DFT results

crystal  system  method  remark  number of free holes contributed by each dopant atom
AlAs (F-43m) with C on 1.56% of the As sites (3.4×10²⁰ cm⁻³)  periodic array of neutral dopants, at the undoped r2SCAN lattice, no spin-orbit coupling  TASK on r²SCAN geometries  not checked against measurements  1
diamond-structure Si (Fd-3m) in which Be replaces 1.56% of the atoms (N_Be = 7.7×10²⁰ cm⁻³)  periodic array of neutral dopants, at the undoped r2SCAN lattice, no spin-orbit coupling  TASK on r²SCAN geometries  not checked against measurements  2
GaSb (F-43m) with Si on 1.56% of the Sb sites (2.7×10²⁰ cm⁻³)  periodic array of neutral dopants, at the undoped r2SCAN+rVV10 lattice, no spin-orbit coupling  r2SCAN meta-GGA  not checked against measurements  1
heavily doped ZnSe (F-43m) with 3.12% substitution of Zn by Li ([Li] = 6.9×10²⁰ cm⁻³)  periodic array of neutral dopants, at the undoped r2SCAN lattice, no spin-orbit coupling  r2SCAN meta-GGA  not checked against measurements  1